r2SCAN gives an O atom (bonded to 2 In and 2 Ga; 3.09 Å from the defect) at interstitial H (charge +1; as a hydroxyl; nearest metals Zn at 2.3 Å, In at 2.6 Å, Ga at 2.6 Å, Zn at 2.7 Å and In at 3.0 Å) in amorphous InGaZnO4 quenched at 270 K/ps (remark: not checked against measurements; a learned potential made the glass; without the cell's charged background, about 0.2 eV higher per unit of positive charge; with the core hole its sign may differ) an initial-state O 1s binding-energy shift (relative to its element's mean in the defect-free film) of 0.42 eV and an initial-state O 1s binding-energy shift (relative to the same atom without the defect) of -0.14 eV.